At the r2SCAN level, a (011̄5)-oriented rhombohedral HoScReOs₃ surface (space group R3m) shows a surface energy γ of 2.53 J/m^2.
According to r2SCAN, the (130) surface of VW (space group Cmmm) has a surface energy γ of 3.46 J/m^2.
According to r2SCAN, a (0 0 1)-oriented tetragonal Ba₂Ru₂Cu₄As₅ surface (space group I4/mmm) has a surface energy γ of 0.67 J/m^2.
According to r2SCAN, the (112) surface of YCuF4 (space group I41/a) has a surface energy γ of 0.34 J/m^2.
At the r2SCAN+rVV10 level, the (011) surface of Hg2Zn2TeSe3 (space group C2) shows a surface energy γ of 0.38 J/m^2.
According to PBEsol, the (101) surface of Ni3B4 (space group Immm) (no spin) has a surface energy γ of 1.37 J/m^2.
According to r2SCAN, the (0001) surface of Zr5C3S2 (space group R-3m) has a surface energy γ of 1.66 J/m^2.
According to r2SCAN, a (3 3 1̄)-oriented monoclinic Pd₅Ge₃ surface (space group C2/c) has a surface energy γ of 1.06 J/m^2.
According to r2SCAN, a (2 1 1)-oriented tetragonal Zr₂Ge surface (space group I4/mcm) has a surface energy γ of 1.94 J/m^2.
At the r2SCAN level, the (0001) surface of Ba2SrTeO6 (space group R-3) shows a surface energy γ of 1.08 J/m^2.
At the r2SCAN level, a (1 0 1)-oriented triclinic Cs₂Ba₄CuZn₄Ge₄Si₂₅ surface (space group P1) shows a surface energy γ of 0.84 J/m^2.
According to r2SCAN, a (1 0 0)-oriented cubic BaPtSi surface (space group P2₁3) has a surface energy γ of 1.05 J/m^2.